DFT results

Calculations on tetragonal MgCs₂Br₂Cl₂ (space group I4/mmm) with DFT-HSE06 (remark: with a line 94% as strong at 118 cm⁻¹) yield a wavenumber of the most intense infrared band (HSE06) of 157 1/cm.
Calculations on triclinic NaMg₆AlGe₃O₁₄HF (space group P1̄) with DFT-HSE06 (remark: with a line 81% as strong at 807 cm⁻¹) yield a wavenumber of the most intense infrared band (HSE06) of 526 1/cm.